Experiment gives Ba2SiS4 (orthorhombic, Pnma) a density of 3.936 g/cm³ (single crystal, X-ray density). At the r2SCAN+rVV10 level, Ba2SiS4 in P21/m shows a shear modulus of 19.7 GPa, an E of 49.9 GPa, a Poisson ratio (ν) of 0.26, a D_calc of 3.84 g/cm³, an incompressibility K of 33.8 GPa and an elastic anisotropy (universal index) of 0.97.